Computed values

With HSE06+D3(BJ), we obtain for Hf3SSe2Te3 (P3m1) (-4.5% biaxial strain in the (0001) plane, other dimensions held) an average DOS within approximately ±0.2 eV of the Fermi level of 0.208 states/eV per atom, an energy relative to the unstrained structure of 45.75 meV/atom and an average of the two in-plane principal stresses (tension taken as positive) of -7.202 GPa.
With AM05+U, we obtain for HfZrNiS4 (Cm) a mixing enthalpy with respect to Cm Zr2NiS4 and Cm Hf2NiS4 of 3.976 meV/atom.
With AM05, we obtain for trirutile-type MgBi2O6 (+1% biaxial strain in the (001) plane) an energy relative to the unstrained structure of 1.379 meV/atom and an average of the two in-plane principal stresses (tension taken as positive) of 1.963 GPa.
With mBEEF, we obtain for HfSi3CGe3 (Pmm2) a volume of 19.3 A^3/atom.
Calculations on ordered In0.75Al0.25Sb (Pmm2) with r2SCAN yield a volume of 33.6 A^3/atom.
With HISS, we obtain for ZrSnO4 (Cmmm) a calculated lowest direct bandgap of 4.859 eV.
With MS2, we obtain for HfAu (P4/nmm) (on the lattice of TaAu) a calculated E_gap of 0.00 eV.
With PBEsol, we obtain for Cu2InGaTe4 (I-4) (+2.25% biaxial strain in the (110) plane, other dimensions held) an energy relative to the unstrained structure of 10.49 meV/atom and an average of the two in-plane principal stresses (tension taken as positive) of 2.505 GPa.
Calculations on ordered AlAs0.25Sb0.75 (R3m) with LDA yield an effective mass of electrons of 0.09 mₑ.
With optB88-vdW, we obtain for ScAlCl6 (C2) a calculated E_gap of 3.55 eV.
With SCAN, we obtain for Ti4C2GeAl (P-6m2) an average DOS within approximately ±0.2 eV of the Fermi level of 0.372 states/eV per atom.
Calculations on Fe6ZnGe (P4/mmm) (-0.8% biaxial strain in the (001) plane) with PBEsol (remark: without LO-TO splitting) yield a maximum zone-center phonon frequency (no LO-TO splitting) of 305 1/cm.